Computed values

SrTiSi2O7 (space group Cmcm, no. 63) by GW (G0W0 from r2SCAN) -> computed min. direct gap 7.19 eV, Z_VBM 0.79, quasiparticle weight at the conduction band minimum 0.77, computed band gap including spin-orbit coupling 7.14 eV, computed minimum vertical band gap in the presence of SOC 7.19 eV
iridarsenite (IrAs2) by r²SCAN -> incompressibility 168 GPa
RbSbTe2 (space group R-3m, no. 166) by r2SCAN+rVV10 -> ΔHf -0.61 eV/atom
HfFe4P2 (space group P42/mnm, no. 136) by r²SCAN -> ΔHf -0.57 eV/atom
Y2CoAuC (space group P4/mmm, no. 123) by r²SCAN -> logarithmic derivative of the magnetic moment with respect to volume 2.77, hydrostatic bulk modulus 114 GPa
KPt4Ge4 (space group I422) by r²SCAN -> DOS at the Fermi level (SOC included) 0.14 per eV per atom
GeSeS (space group P21/c, no. 14) by GW (G0W0 from r2SCAN) -> computed min. direct gap 3.44 eV, Z_VBM 0.76, quasiparticle weight at the conduction band minimum 0.78, computed band gap including spin-orbit coupling 3.08 eV, computed minimum vertical band gap in the presence of SOC 3.44 eV
RuRh2In4 (space group I4/mmm) by r²SCAN -> mean atoms-in-molecules (AIM) charge on Ru -0.68 e, mean atoms-in-molecules (AIM) charge on Rh -0.76 e, mean atoms-in-molecules (AIM) charge on In 0.55 e